[r²SCAN+rVV10] Tm5Te8 in R-3m, No. 166, neutral Vac(Te) (remark: 4f moments left out): vacancy-induced change in total magnetic moment = 0.00 μB